According to r2SCAN-D4//ωB97X-D3(BJ), the gas-phase dissociative ionization e⁻ + SnMe3(Me-amd) → SnMe3⁺ + Me-amd + 2 e⁻ (Me-amd: N,N'-dimethylacetamidinato) (remark: not checked against measurements) has a thermochemical threshold at 0 K of 9.27 eV.